Computed values

We ran r²SCAN on an In atom (bonded to 5 O at 2.06 to 2.53 Å) in amorphous oxide of In and Zn in the atomic ratio 1:2 (melt-quench model no. 7, without defects) (remark: such values missed their lab check, which had only other elements; a learned potential made the glass; the sign means little, as η is near 1) and found that its quadrupole coupling C_Q of ¹¹⁵In is -201 MHz and its field-gradient asymmetry η is 0.99. When an In atom (bonded to 6 O at 2.10 to 2.38 Å) in amorphous InGaZnO_x (In/Ga/Zn molar ratio 3/2/1) (melt-quench model no. 5, without defects) is calculated with HSE06 on r2SCAN geometries (remark: such values missed their lab check, which had only other elements; a learned potential made the glass), the quadrupole coupling C_Q of ¹¹⁵In is 300 MHz.